Computed values

amorphous Si3N4 with 4.3 NH2 and 4.3 NH per nm², Cl atom (bonded to Hf; one of 4 alike) of intact adsorbed HfCl4, coverage 0.86 per nm² | r²SCAN+rVV10 (remark: one small patch, and a learned potential made the glass; the surface is metastable, as it has a lower form) | internuclear distance of the chlorine-hafnium bond: 2.45 Å | Δz above the uppermost heavy atom of the adsorbate-free surface: 0.7 Å
hydroxylated m-HfO2(-111) with terminal and bridging OH coverages of 2.3 and 2.3 nm⁻², Cl atom (bonded to Hf of the surface; accepting an H bond from O) of reacted ZrCl4 (split into Cl3Zr (on Hf and O) and Cl (on Hf)), coverage = 0.76/nm2 | r²SCAN+rVV10 (remark: other products may be lower) | adsorbate–surface Cl–Hf bond length: 2.45 Å | H···A distance as acceptor A in O–H···A: 2.59 Å | Δz above the uppermost heavy atom of the adsorbate-free surface: 0.8 Å